Calculations on La6Mn2InGaS14 (P3) with B1WC (remark: not the ground state; doubtful: it includes the strain energy of another functional's geometry) yield a mixing energy relative to La3MnGaS7 and La3MnInS7 in the P63 structure of 1.354 meV per atom.